Simulation summary

formula, symmetry, system, theory, length of the most stretched Si–B bond at 0% tensile strain [Å], length of the most stretched Si–B bond at 1% tensile strain [Å], length of the most stretched Si–B bond at 2.5% tensile strain [Å], length of the most stretched Si–B bond at 5% tensile strain [Å], length of the most stretched Si–B bond at 7.5% tensile strain [Å], length of the most stretched Si–B bond at 10% tensile strain [Å]
Si, Fd-3m, "ordered alloy with B on 1 of 8 Si sites, neutral Si7B cell of symmetry P-43m, in tension along [111], other stresses relaxed", r2SCAN meta-GGA, 2.065, 2.073, 2.086, 2.105, 2.146, 2.197